Simulation summary

exchange reaction MoCl$_{4}$(g) + Al(CH$_{3}$)$_{3}$(g) → Mo(CH$_{3}$)Cl$_{3}$(g) + Al(CH$_{3}$)$_{2}$Cl(g) by r2SCAN-D4 on a saddle from the learned potential OrbMol-v2 (remark: not checked against measurements; DFT didn't confirm this saddle) => transition-state electronic energy relative to the separated reactants (triplet path, step 2 of 2) -84.4 kJ/mol
W2C (P-31m), Ag migration by the vacancy mechanism, on W's site, paired with a vacancy of W by optB86b-vdW on r2SCAN geometries (remark: not checked against measurements) => binding energy of the solute–vacancy pair (positive values mean binding) 0.39 eV
product complex of the vapor-phase ligand redistribution MoCl$_{5}$ + BH$_{3}$ → MoHCl$_{4}$ + BH$_{2}$Cl, doublet by ωB97M-V//ωB97X-D3(BJ) (ωB97X-V for some structures) (remark: not checked against measurements) => H − H(separated reactants) at 298 K -97.2 kJ mol⁻¹
CHCHCHCHCCCHCH* → CHCHCCCHCH* + C$_{2}$H$_{2}$* over the Si-terminated (011) facet of IrSi (b < a < c) by harmonic transition-state theory on optB88-vdW//rev-vdW-DF2 (remark: the same calculation in rev-vdW-DF2 missed its lab check on barriers) => log10 of the forward rate constant in s⁻¹ at 200 °C 0.1, log10 of the forward rate constant in s⁻¹ at 300 °C 2.4, log10 of the forward rate constant in s⁻¹ at 400 °C 4.1, common logarithm of the rate constant of the back reaction in s⁻¹ per site, at 300 °C and unit coverages 0.7
CH$_{3}$CH$_{2}$C on a NiSi(010) surface terminated by both Ni and Si atoms (indexed with b < a < c) by rev-vdW-DF2 => net atoms-in-molecules (AIM) charge of the adsorbate -1.45 e, adsorption-induced work function change at a coverage of one adsorbate per 1.16 nm² -0.27 eV, highest adsorbate normal-mode frequency (harmonic approximation) 3008 cm-1
gas-phase dissociation Zr(tBu)Cl3⁺ → ZrCl3⁺ + tBu by ωB97M-V//ωB97X-D3(BJ) (remark: not checked against measurements) => fragmentation energy at 0 K 2.36 eV
low-density a-InGaZnO$_{4}$ model with ρ = 5.24 g·cm⁻³, O atom (bonded to 1 In and 2 Ga; 2.91 Å from the defect) at interstitial H (charge -1; as H on metal; nearest metals Ga at 1.6 Å, Zn at 1.7 Å, In at 3.3 Å, Ga at 3.4 Å and In at 3.4 Å) by HSE06 on r2SCAN geometries (remark: such values missed their lab check; a learned potential made the glass; usually not the lowest form at this charge) => ¹⁷O quadrupole coupling constant (C_Q) 4.91 MHz
gas-phase dissociative ionization e⁻ + CuCp(NCMe) → CuCp + MeCN⁺ + 2 e⁻, NCMe: acetonitrile by PBE0-D3(BJ)//ωB97X-D3(BJ) (remark: not checked against measurements) => 0 K thermochemical threshold energy 13.36 eV
IrO$_{2}$ (P4$_{2}$/mnm), substitutional Ru on the O site by r2SCAN => partial charge on ruthenium from Bader analysis 0.78 e, Ru magnetic moment 1.33 μB, Ω$_{rel}$ 11.8 Å3, minimum Ru-O distance 2.18 Å, minimum Ru-Ir distance 2.22 Å
am-Al$_{2}$O$_{3}$ with a surface F concentration of 7.2 at./nm², N atom (bonded to N and O) of intact adsorbed N2O, coverage 0.90 per nm² by r2SCAN ΔSCF on r2SCAN+rVV10 geometries (remark: its lab check passed, but had no case like this; one small patch, and a learned potential made the glass; the surface is metastable, as it has a lower form; less sure, as electrons probably drifted into a level that the hole pulls down) => N 1s binding energy (referenced to the vacuum level of the adsorbate-free surface, calibrated to one measured line) 412.94 eV
Σ59 (7-13)[11-2] symmetric tilt grain boundary in diamond-cubic Si by HSE06 (remark: not checked against measurements) => work of separation of the interface 2.59 J/m²
amorphous In-Ga-Zn oxide (In:Ga:Zn = 1:3:6), O atom (bonded to 1 Ga and 3 Zn; to 1 Ga and 2 Zn without the defect; 2.94 Å from the defect) at interstitial H (charge -1; as a hydroxyl; nearest metals Zn at 2.4 Å, Zn at 2.4 Å, Zn at 2.6 Å, Ga at 2.7 Å and Ga at 2.8 Å) by LAK on r2SCAN geometries (remark: such values missed their lab check; a learned potential made the glass; metals trap two of the electrons, and in HSE06 such forms are almost never as stable as charge +1; includes a lasting rearrangement of the glass) => ¹⁷O quadrupole coupling constant (C_Q) -3.66 MHz
gaseous tetrakis(dimethylamido)zirconium (Zr(NMe2)4), C atom (bonded to 3 H and N; one of 8 alike), isolated molecule by r2SCAN ΔSCF on r2SCAN+rVV10 geometries (remark: its lab check passed, but lacked some of these elements) => C 1s core-electron binding energy (CEBE) relative to vacuum after calibration to a single measured line 290.82 eV, C 1s chemical shift referenced to the carbon atom bonded to 4 H in the free CH$_{4}$ molecule -0.03 eV, C 1s initial-state shift vs. C bound to 4 H in CH$_{4}$(g) 0.88 eV, C 1s final-state shift (screening part only) vs. C bonded to 4 H in CH$_{4}$(g) -0.91 eV
Ag (Fm-3m), jump of one solute Zr atom into a neighboring Ag vacancy, 2.9 Å jump with fractional vector 0, 0.5, 0.5 by PBEsol (remark: not checked against measurements; may depend on the cell's size) => energy barrier E$_{b}$ 0.58 eV
reaction Ru(cyclo[CCHCHCHCHCH])(chd)* → Ru(chd)* + cyclo[CCHCHCHCHCH]* on Ru(0001) precovered with 7.5 CO per nm², 1.59 nm² cell, chd: 1,3-cyclohexadiene by harmonic transition-state theory on RPBE//rev-vdW-DF2 => log10 of the forward rate constant in s⁻¹ at 200 °C 3.0, log10 of the forward rate constant in s⁻¹ at 300 °C 4.7, log10 of the forward rate constant in s⁻¹ at 400 °C 5.9, common logarithm of the rate constant of the back reaction in s⁻¹ per site, at 300 °C and unit coverages 6.0
Si dangling bond back-bonded to three Si atoms near the SiO$_{2}$/Si(001) interface, 0.7 Å into the Si from interface 2, total charge 0, reaction: Si• + H2 → Si-H + H by HSE06 (remark: one path at one site in one model; the released atom ends up bonded, not free; an end point may not be fully relaxed; more than one step, with one saddle converged; this method missed its lab check) => activation barrier in the forward direction 1.18 eV
adsorbate-free m-ZrO$_{2}$($\bar{1}$11), ligand transfer O* + NbF5 → O-NbF4* + F*, which hands F to a top Zr atom (originally bonded to 6 O), 1.33 nm² cell by transition-state theory on ωB97M-V//r2SCAN+rVV10 (remark: not checked against measurements; a higher saddle may lie on the way) => log10 of the surface reaction rate constant in s⁻¹ at 150 °C, from the adsorbed state 7.0, log10 of the surface reaction rate constant in s⁻¹ at 250 °C, from the adsorbed state 8.1, log10 of the surface reaction rate constant in s⁻¹ at 350 °C, from the adsorbed state 8.8
amorphous indium gallium zinc oxide with an atomic ratio of In:Ga:Zn = 5:1:6, Zn atom (bonded to 5 O; 3.97 Å from the defect) at an O vacancy holding two H (charge 0; as two H on metals; the missing O was bonded to 1 In and 3 Zn; nearest metals Zn at 1.9 Å, Zn at 1.9 Å, In at 2.1 Å, Zn at 2.2 Å and In at 3.6 Å) by HSE06 on r2SCAN geometries (remark: such values missed their lab check; a learned potential made the glass) => ⁶⁷Zn quadrupole coupling constant (C_Q) 21.6 MHz
adsorbate-free Ru(0001) against model SiOCH (methylated a-SiO$_{2}$, 2.8 Si-bound CH$_{3}$ and 1.4 OH per square nanometre), initial uptake of bis(2,4-dimethylpentadienyl)ruthenium after the inhibitor acetic acid (100 Pa; a layer with a one-molecule gap in each cell wherever it stays, which leaves SiOCH with none), precursor at 10 Pa by transition-state theory on optB88-vdW//r2SCAN+rVV10 (no better than guessing on published processes) (remark: r2SCAN+rVV10 missed its lab check on sticking probabilities; first steps on ideal surfaces, not a film's selectivity; one patch of a glass that a learned potential made; the slab may have a lower form; this approach missed its lab check on selectivity; uptake on Ru(0001) is rough; uptake on SiOCH may be too low) => log10[uptake rate on Ru(0001) / uptake rate on SiOCH] at 150 °C -12.6, log10[uptake rate on Ru(0001) / uptake rate on SiOCH] at 250 °C -10.7, log10[uptake rate on Ru(0001) / uptake rate on SiOCH] at 350 °C -9.3
gas-phase dissociation CoEt(CO)3 → CoEt(CO)2 + CO by B2GP-PLYP-D3(BJ)//ωB97X-D3(BJ) (remark: not checked against measurements) => bond strength (BDE, 0 K) 1.53 eV
antipolar orthorhombic (Pbca) ZrO$_{2}$ doped with 9.38 cat.% Ba, charge-compensated by oxygen vacancies on 4.69% of the O sites, stress-free, one quasi-random Zr29Ba3O61 cell by PBEsol (remark: not checked against measurements) => shortest axis of the pseudocubic unit cell 5.060 Å, intermediate pseudocubic lattice constant 5.183 Å, longest pseudocubic lattice parameter 5.281 Å
bare Ir(111) slab, surface Ir atom (bonded to H and 9 Ir; 0.1 Å above the adsorbate-free surface's top heavy atom) beside reacted Ru(EtCp)2 (split into C14H17Ru (on Ir) and H (on Ir)), coverage 0.98 per nm² by RPBE ΔSCF on r2SCAN+rVV10 geometries (remark: its lab check passed, but had no case like this; other products may be lower) => Fermi-referenced Ir 4f7/2 XPS binding energy calibrated to a single measured peak 60.62 eV, Ir 4f7/2 BE shift from the substrate signal -0.19 eV
methylated a-SiO$_{2}$ (SiOCH model) with 2.8 Si-CH$_{3}$ and 1.4 OH per nm², reaction OH* + EtOH → OEt* + H2O (EtOH = ethanol), 1.45 nm² cell, gas at 10 Pa by transition-state theory on rev-vdW-DF2//r2SCAN+rVV10 (remark: this method missed its lab check on sticking probabilities; one patch of a glass that a learned potential made; the slab may have a lower form; with estimated vibrations) => E$_{a}$(from adsorbed state, 250 °C) in the Arrhenius rate law 1.13 eV, log10 of the forward rate constant from the adsorbed state (s⁻¹) at 250 °C 0.7, log10 of the rate constant of the reverse reaction in s⁻¹ at 250 °C 4.1, log10 of the reactive sticking probability at 250 °C -9.9
F-doped amorphous In-Zn-O (one F_O, In:Zn = 1:2), at an O site originally bonded to Zn at 1.99 Å, In at 2.17 Å, In at 2.19 Å, In at 2.35 Å by HSE06 (relaxed in HSE06) (remark: a learned potential made the glass; not checked against measurements; one site in one model) => O-vacancy filling reaction energy vs. ½F$_{2}$ (q$_{empty}$ = +2, q$_{filled}$ = +1, E$_{F}$ at CBM, favorable below zero) -4.36 eV